First-principles data

gaseous MoCpMe(CO) (name: carbonyl(cyclopentadienyl)(methyl)molybdenum) was studied in binary-encounter-Bethe (BEB) theory on G0W0 levels//ωB97X-D3(BJ) (remark: not checked against measurements; a ground state's spin is unsure), where its total electron-impact ionization cross section at 8 eV equals 0.299 Å², its total electron-impact ionization cross section at 10 eV equals 1.36 Å², its total electron-impact ionization cross section at 12 eV equals 2.93 Å², its total electron-impact ionization cross section at 15 eV equals 5.64 Å², its total electron-impact ionization cross section at 20 eV equals 10.9 Å² and its total electron-impact ionization cross section at 30 eV equals 18.3 Å².

gaseous YCp2(SiH3) (name: bis(cyclopentadienyl)(silyl)yttrium) was studied in binary-encounter-Bethe (BEB) theory on G0W0 levels//ωB97X-D3(BJ) (remark: not checked against measurements), where its total electron-impact ionization cross section at 8 eV equals 0.0891 Å², its total electron-impact ionization cross section at 10 eV equals 1.44 Å², its total electron-impact ionization cross section at 12 eV equals 3.81 Å², its total electron-impact ionization cross section at 15 eV equals 8.15 Å², its total electron-impact ionization cross section at 20 eV equals 15.6 Å² and its total electron-impact ionization cross section at 30 eV equals 25.7 Å².

Within binary-encounter-Bethe (BEB) theory on G0W0 levels//ωB97X-D3(BJ), gaseous HfCl(NH2)2 (name: diamidochlorohafnium) (remark: not checked against measurements) is found to have a total electron-impact ionization cross section at 8 eV of 0.337 Å², a total electron-impact ionization cross section at 10 eV of 0.753 Å², a total electron-impact ionization cross section at 12 eV of 1.61 Å², a total electron-impact ionization cross section at 15 eV of 3.69 Å², a total electron-impact ionization cross section at 20 eV of 6.95 Å² and a total electron-impact ionization cross section at 30 eV of 11.0 Å².

gaseous Ru(CO)2(PH3) (name: dicarbonyl(phosphine)ruthenium) was studied in binary-encounter-Bethe (BEB) theory on G0W0 levels//ωB97X-D3(BJ) (remark: not checked against measurements), where its total electron-impact ionization cross section at 8 eV equals 0.318 Å², its total electron-impact ionization cross section at 10 eV equals 1.45 Å², its total electron-impact ionization cross section at 12 eV equals 2.66 Å², its total electron-impact ionization cross section at 15 eV equals 4.51 Å², its total electron-impact ionization cross section at 20 eV equals 8.41 Å² and its total electron-impact ionization cross section at 30 eV equals 13.8 Å².

gaseous FeCpH(CO)2 (name: dicarbonyl(cyclopentadienyl)hydridoiron) was studied in binary-encounter-Bethe (BEB) theory on Hartree-Fock orbitals with an ωB97M-V threshold (remark: not checked against measurements), where its total electron-impact ionization cross section at 8 eV equals 0.00997 Å², its total electron-impact ionization cross section at 10 eV equals 0.275 Å², its total electron-impact ionization cross section at 12 eV equals 1.06 Å², its total electron-impact ionization cross section at 15 eV equals 2.33 Å² and its total electron-impact ionization cross section at 20 eV equals 5.39 Å².

Within binary-encounter-Bethe (BEB) theory on Hartree-Fock orbitals with an ωB97M-V threshold, gaseous B(NH2)(NHtBu)2 (name: aminobis(tert-butylamino)borane) (remark: not checked against measurements) is found to have a total electron-impact ionization cross section at 8 eV of 0.00425 Å², a total electron-impact ionization cross section at 10 eV of 0.400 Å², a total electron-impact ionization cross section at 12 eV of 0.997 Å², a total electron-impact ionization cross section at 15 eV of 3.13 Å², a total electron-impact ionization cross section at 20 eV of 9.32 Å² and a total electron-impact ionization cross section at 30 eV of 19.0 Å².